## AgAu<sub>3</sub>S<sub>2</sub> (R-3m, rhombohedral)
r²SCAN+rVV10 results
heat of formation: -0.06 eV per atom